Calculated properties

Compound, Symmetry, Case, experiment, Method, Computed bandgap [eV]
mercuric bromide (HgBr2), P-3m1, -, HgBr2 (Cmc21): band gap = 3.5 eV (end member of Hg(BrxI1-x)2), HSE06+D3, 2.70
Zn3S2Te, Imm2, "(010)-oriented surface, 11.9 Å thick layer", -, LDA, 1.15